DFT results

| Formula | Case | Method | Remark | Fermi contact term of the ⁶⁹Ga nucleus [MHz] | ⁶⁹Ga hyperfine tensor principal component with the smallest absolute value [MHz] | ⁶⁹Ga HFC tensor principal value of intermediate magnitude [MHz] | ⁶⁹Ga hyperfine coupling A_zz (largest-magnitude principal value) [MHz] |
|---|---|---|---|---|---|---|---|
| amorphous Ga2O3 | Ga atom (neighbours O at 1.89, 1.90, 1.91, 1.92 and 1.99 Å; nearest metal Ga at 2.76 Å; 4.85 Å from the defect) at an O vacancy holding one H (charge 0; as H on metal; the missing O was bonded to 3 Ga; nearest metals Ga at 2.0 Å, Ga at 2.1 Å, Ga at 2.1 Å, Ga at 3.0 Å and Ga at 3.2 Å) | LAK on r2SCAN geometries | not checked against measurements; a learned potential made the glass; the isotropic part lacks core polarization; this form is never the stable one in HSE06 | 27.9 | 22.1 | 22.4 | 39.2 |